reaction Ti(NH2)CpCl* → TiCpCl* + NH2* on N/Ti-terminated TiN(100) by rev-vdW-DF2 → Ti-N bond length in the transition state (breaking bond) 3.04 Å, magnitude of the imaginary vibrational wavenumber at the saddle point, slab kept rigid 120 cm⁻¹, net Bader charge of the adsorbate at the transition state -0.47 e, ZPE correction to the forward barrier -0.02 eV
the reaction Ti(N(CH3)2)3(Cp)* → Ti(N(CH3)2)2(Cp)* + N(CH3)2* on Al-terminated Al3Ti(110) by rev-vdW-DF2 → Ti-N bond length in the transition state (breaking bond) 3.01 Å, magnitude of the imaginary vibrational wavenumber at the saddle point, slab kept rigid 46 cm⁻¹, net Bader charge of the adsorbate at the transition state -1.28 e, ZPE correction to the forward barrier -0.02 eV